Computed values

Compound & Space group & Case & Theory & Remark & Result \\
\hline
amorphous InGaZnO4 (a-InGaZnO4) & - & Zn atom (bonded to 4 O at 1.91 to 1.99 Å), pristine, quenched model 1 & r²SCAN with semicore states & such values missed their lab check; a learned potential made the glass & QCC C_Q for Zn-67 22.7 MHz \\
W (tungsten) & Im-3m, #229 & step edge parallel to [1-10] between (110) terraces, W atom coordinated by 7 atoms within 3.28 Å, non-reconstructed (3 3 -2) vicinal with single-height steps separating terraces of width 4.7 Å & DFT (PBEsol) & - & outward displacement from the bulk position normal to the vicinal surface -0.25 Å; mean bond strain with respect to the bulk crystal -4.4 %; centre of gravity of the occupied d states referenced to the Fermi energy -2.18 eV \\
amorphous HfO2 with 6.7 OH per nm² & - & reaction O-H* + HfCp2Me2 → O-Hf(C5H5)2Me* + CH4 (HfCp2Me2 = bis(cyclopentadienyl)dimethylhafnium) at a full inhibitor layer of (dimethylamino)trimethylsilane (bound by SiMe3(NMe2) + H* → SiC3H9* + C2H7N; 2.5 per nm²), 1.19 nm² cell, gas at 10 Pa & transition-state theory on r²SCAN+rVV10 & not checked against measurements; one patch of a glass that a learned potential made; with estimated vibrations & log10[k_des(product) (s⁻¹)] at 250 °C 12.5; log10 γ (γ = reaction probability per collision) at 250 °C -20.5 \\
reaction Ti(N(CH3)2)4* → Ti(N(CH3)2)3* + N(CH3)2* on Si-terminated C54-TiSi2(111) precovered with 8.8 Si per nm² & - & 1.82 nm² of surface per periodic cell & RPBE//rev-vdW-DF2 & the barrier may be far too high, as the path may not begin at the reactant's lowest pose; the search may have missed a lower arrangement of the layer; DFT didn't follow the whole path & ETS relative to the gas-phase reactant 0.90 eV \\